{"formula": "La2Y2AlGa3", "sg": "P-4m2", "xc": "HSE", "remark": "doubtful: it includes the strain energy of another functional's geometry", "energy of mixing from LaYAl2 and LaYGa2 in the Fm-3m structure [meV/atom]": 3.917}
{"formula": "Zn6AgTi", "sg": "P4/mmm", "case": "Ti-site Sc, 1 in 4", "xc": "HSE", "density of states within about 0.4 eV of the Fermi level [states/eV per atom]": 0.289}